PBEsol against the same mixture predicts that LaNiSb (P63/mmc) (compare: mixture) has an energy above the competing phase assemblage at the GGA-PBEsol level of -46 meV/atom.
PBEsol against the same mixture predicts that Ag3 Se8 Sn2 Y3 (R-3m) (compare: mixture) has an energy above the competing phase assemblage at the GGA-PBEsol level of 60 meV/atom.
PBEsol against the same mixture predicts that CeOs3B2 (P6/mmm) (compare: mixture) has an energy above the competing phase assemblage at the GGA-PBEsol level of -5 meV/atom.
PBEsol against the same mixture gives RbScSiO4 (I-4) (compare: mixture) an energy above the competing phase assemblage at the GGA-PBEsol level of 27 meV/atom.
PBEsol against the same mixture predicts that Ba2 In1 N1 O2 (Cmc2_1) (compare: mixture) has an energy above the competing phase assemblage at the GGA-PBEsol level of 80 meV/atom.
PBEsol against the same mixture predicts that O5 Ti4 (I4/m) (compare: mixture) has an energy above the competing phase assemblage at the GGA-PBEsol level of 28 meV/atom.
PBEsol against the same mixture gives SrCd2Si2 (I4/mmm) (compare: mixture) an energy above the competing phase assemblage at the GGA-PBEsol level of 23 meV/atom.
PBEsol against the same mixture predicts that Na1 O6 V1 W1 (P3) (compare: mixture) has an energy above the competing phase assemblage at the GGA-PBEsol level of 31 meV/atom.
PBEsol against the same mixture predicts that Ce1 F6 Mg1 (Fm-3m) (compare: mixture) has an energy above the competing phase assemblage at the GGA-PBEsol level of 13 meV/atom.
PBEsol against the same mixture predicts that Cs2Mn3Te4 (Ibam) (compare: mixture) has an energy above the competing phase assemblage at the GGA-PBEsol level of -73 meV/atom.
PBEsol against the same mixture gives Cs1 H8 Tc1 (Cc) (compare: mixture) an energy above the competing phase assemblage at the GGA-PBEsol level of 27 meV/atom.
PBEsol against the same mixture predicts that Ba1 Be1 H4 O4 (I4cm) (compare: mixture) has an energy above the competing phase assemblage at the GGA-PBEsol level of 37 meV/atom.